Simulation summary

crystal & case & method & remark & thermochemical threshold energy at 0 K [eV] \\
\hline
electron-impact dissociative attachment of RuCl2Br gas forming RuCl2 and Br⁻ & - & PBE0-D3(BJ)//ωB97X-D3(BJ) & not checked against measurements & -1.27 \\
gas-phase ion-pair formation e⁻ + n-C5H12 → nBu⁺ (rearranged) + CH3⁻ + e⁻ & parent molecule: pentane & ωB97M-V//ωB97X-D3(BJ) & not checked against measurements & 10.68 \\
the gas-phase dissociative electron attachment e⁻ + SnEtCl → SnEt + Cl⁻ & - & CCSD(T)//ωB97X-D3(BJ) & not checked against measurements & 0.44 \\
the gas-phase dissociative electron attachment e⁻ + RhCl(PF3)2 → RhCl(PF3)⁻ + PF3 & - & PBE0-D3(BJ)//ωB97X-D3(BJ) & not checked against measurements & -0.93 \\